With r2SCAN, we obtain for a tetragonal B<sub>2</sub>CPd<sub>2</sub>Y(101) slab [I4/mmm] (top layer half a layer of Y, then Pd) a work function of 2.8 eV. With r²SCAN+rVV10, we obtain for the (110) surface of BiAsSe [C2/m] (ending in Se over BiAs) a work function of 4.8 eV.